Computed values

When an O atom (bonded to 1 In, 1 Ga and 2 Zn; 3.22 Å from the defect) at interstitial H (charge -1; as H on metal; nearest metals Zn at 1.7 Å, Zn at 1.7 Å, Zn at 2.4 Å, Zn at 2.5 Å and Zn at 3.0 Å) in melt-quenched amorphous InGaZnO<sub>4</sub> (quench rate 270 K/ps) is calculated with LAK on r²SCAN geometries (remark: such values missed their lab check; a learned potential made the glass; usually not the lowest form at this charge; the sign means little, as η is near 1), the ¹⁷O quadrupolar coupling constant C_Q is 3.06 MHz.